MS1 gives a neutral vacant tellurium site (VTe) (site 3 of 9) in a sheet of Sc$_2$Bi$_2$Sb$_2$Te$_9$ (supercell size: 30 atoms) (remark: doubtful) an electron affinity of 4.56 eV.

DD-r2SCANH gives H2MnP2O7 in C2/c a calculated widest gap near the Fermi level of 7.914 eV, a calculated gap between filled and empty levels of 7.914 eV and a largest spin moment on one atom of 4.450 μB.

r²SCAN gives MnPd5 in C2/m (remark: not the ground state) a formation energy of -0.26 eV/atom.

r²SCAN predicts that cubic Ti$_3$Ir(110) in Fm$\bar{3}$m (t$_{film}$ = 6.6 Å) has a density of states within about 0.2 eV of the Fermi level of 1.418 states/eV per atom.